First-principles data

amorphous InGaZnO4 (cooled at 3 K/ps), O atom (bonded to 2 In, 1 Ga and 1 Zn; 2.80 Å from the defect) at interstitial H (charge -1; as H on metal; nearest metals Zn at 1.6 Å, Ga at 2.0 Å, Zn at 2.2 Å, Zn at 2.8 Å and Ga at 2.9 Å) by HSE06 on r2SCAN geometries (remark: such values missed their lab check; a learned potential made the glass; usually not the lowest form at this charge) → nuclear quadrupole coupling constant C_Q of ¹⁷O -2.44 MHz